Simulation summary

Within PBEsol, rock salt-type AlN:In (4.17% of cations) (stress-free, one quasi-random Al46In2N48 cell) (remark: the same calculation in r2SCAN+rVV10 missed its lab check) is found to have an energy relative to the wurtzite phase of 266.5 meV per formula unit.

Within ωB97M-V//ωB97X-D3(BJ), dissociative electron ionisation of an isolated AlHFCl molecule into AlFCl⁺, atomic hydrogen and 2 outgoing electrons (remark: not checked against measurements) is found to have a thermochemical threshold energy at 0 K of 11.77 eV.

the bcc Mo Σ17(530)/[001] symmetric tilt GB with Ru solute atoms (substituting for Mo, 1.15 solute atoms per nm²) was studied in LAK + Landauer transport (remark: the same calculation in r2SCAN missed its lab check on pure metals' clean boundaries; may not be converged), where its specific resistance added to the clean boundary's equals -0.066 fΩ m², its specific resistance equals 0.871 fΩ m², its mean electron reflection probability equals 50.1 % and its Landauer conductance per area equals 0.5756 ×10¹⁵ S/m².

Iron hopping between interstitial positions in bixbyite In2O3 [Ia-3] (path: the lowest for long-range travel, charge +2) was studied in r2SCAN (remark: a rival form or path lies close; the supercell may bias an open shell's anisotropy; not checked against measurements), where its slope of the migration barrier with tensile biaxial strain in the (001) plane (minimum over orientations) equals -61 meV/%, its slope of the migration barrier with tensile biaxial strain in the (001) plane (maximum over orientations) equals -28 meV/%, its slope of the migration barrier with tensile strain under uniaxial stress along [110] (minimum over orientations) equals -47 meV/% and its slope of the migration barrier with tensile strain under uniaxial stress along [110] (maximum over orientations) equals 6 meV/%.

a rutile cell of 8 TiO2 formula units in which 1 Sr and 2 Ta occupy Ti sites (lowest arrangement found, stress-free, space group Cm) was studied in HSE06 on r²SCAN+rVV10 geometries (remark: not checked against measurements), where its calculated band gap equals 3.95 eV.

La-doped rutile TiO2 with 2 La replacing Ti and 1 O vacancy per 16 formula units (lowest arrangement found, stress-free, space group P1, the ideal rutile cell's axes a ≤ b) was studied in PBEsol on r²SCAN+rVV10 geometries (remark: not checked against measurements; the rutile cell is partly reconstructed; the rutile cell can't hold a distortion that may lower it), where its mean Born effective charge of O along a equals -2.73 e, its mean Born effective charge of O along b equals -2.76 e and its mean Born effective charge of O along c equals -3.20 e.

Within LC-ωPBE-D3(BJ)/SMD//B3LYP-D4 with no outer waters, the aqueous conversion of [In(HO2)(H2O)5]²⁺ (octahedral, singlet, ligand bound by 1 O, protonated at O) to [In(HO2)(H2O)6]²⁺ (capped octahedral, singlet, ligand bound by 1 O, protonated at O) (balanced by liquid water; ligand, in any protonation state: peroxide) (remark: not checked against measurements) is found to have a standard Gibbs energy change at 25 °C of 21.7 kJ/mol.

Within ωB97M-V/SMD//B3LYP-D4 with no outer waters, aqueous [YF(H2O)7]²⁺ (dodecahedral, singlet) is found to have an intrinsic atomic orbital charge on Y of 1.47 e, an intrinsic atomic orbital charge on the F ligand of -0.64 e, a mean intrinsic atomic orbital charge per water ligand of 0.17 e and an intrinsic atomic orbital charge on the most positive H of 0.434 e.

Within scalar-relativistic Hartree-Fock, a pair of neutral V and Au atoms in vacuum (lowest electronic state found, head-on collision, by centre-of-mass energy) (remark: not checked against measurements) is found to have a distance of closest approach (at 1000 eV) of 0.645 Å and a distance of closest approach (at 3000 eV) of 0.4617 Å.

Within ωB97M-V//r²SCAN+rVV10, RuCpEt(CO)2 adsorbed on amorphous Si3N4 with 4.3 NH2 and 4.3 NH per nm² (coverage 0.86 per nm², reacted: 1 of its C on 1 N, 1 of its O on 1 Si, inserted into a surface bond, and in the surface 1 Si-N bond opened) (remark: not checked against measurements; one small patch, and a learned potential made the glass; the surface is metastable, as it has a lower form; other products may be lower) is found to have a reactive adsorption energy from the gas (negative if exothermic) of -0.98 eV.

Within r²SCAN ΔSCF on r²SCAN+rVV10 geometries, a surface F atom (bonded to Si of the adsorbate; 0.5 Å above the adsorbate-free surface's top heavy atom) beside reacted SiHMe3 (split into C3H9FSi (with F from the slab, with no bond to the surface) and H (on Si)) on Si(100)-(2×1), with one F on each dimer atom (coverage 0.85 per nm²) (remark: its lab check passed, but had no case like this; other products may be lower) is found to have a core-level F 1s binding energy (from the vacuum level of the adsorbate-free surface, calibrated to one measured line) of 691.64 eV.

the gas-phase reaction CH3NC(CH3)NCH2 → CH3C(N)NCH2 + CH3 was studied in a collision-limit estimate on r²SCAN-D4//PBE0-D3(BJ) with Lindemann falloff (remark: not checked against measurements), where its log10 of an upper bound on the rate constant in s⁻¹ (300 °C, in 100 Pa of N2) equals -7.3.